First-principles data

Sr4As2O (I4/mmm) was studied in r2SCAN, where its cell volume per atom equals 27.5 Å^3/atom.

lithium trifluoroberyllate (LiBeF3) (Cc) was studied in r²SCAN+rVV10, where its cell volume per atom equals 11.5 Å^3/atom.

Within r²SCAN+rVV10, MgPb2As2 (R-3m) is found to have a cell volume per atom of 26.2 Å^3/atom.

Within r2SCAN, Mn3AgAu (P4/nmm) is found to have a cell volume per atom of 15.9 Å^3/atom.

Within r2SCAN, Li2MgH4 (Fd-3m) is found to have a cell volume per atom of 9.6 Å^3/atom.

SrIrH7 (P212121) was studied in r2SCAN, where its cell volume per atom equals 9.7 Å^3/atom.

Zr2NiPt5 (P4/mmm) was studied in r2SCAN, where its cell volume per atom equals 15.8 Å^3/atom.

Within r2SCAN, NaTlO (R3m) is found to have a cell volume per atom of 20.1 Å^3/atom.

Cs3OI (P6_3/mmc) was studied in r²SCAN+rVV10, where its cell volume per atom equals 38.9 Å^3/atom.

Na3LiPb (R3m) was studied in r²SCAN+rVV10, where its cell volume per atom equals 26.2 Å^3/atom.

PbAl2I8 (P2/c) was studied in r²SCAN+rVV10, where its cell volume per atom equals 42.5 Å^3/atom.

PdGaO2 (R-3m) was studied in r2SCAN, where its cell volume per atom equals 11.3 Å^3/atom.